Simulation summary

formula  system  theory  Mo–C distance (bond broken in the reaction) [Å]  bond order (Mayer) of the Mo–C bond broken on going from reactants to products  H–N distance (bond broken in the reaction) [Å]  bond order (Mayer) of the H–N bond broken on going from reactants to products  Mo-N internuclear distance for the bond formed in going from reactants to products [Å]  molybdenum-nitrogen bond order from Mayer analysis for the bond that the reaction forms
transition state of the gas-phase protolysis MoCp2Cl2 + N2H4 → Mo(NH2NH)CpCl2 + CpH  step 2 of 2 along the triplet reaction coordinate  ωB97X-D3(BJ)  4.11  0.00  1.26  0.40  2.07  1.31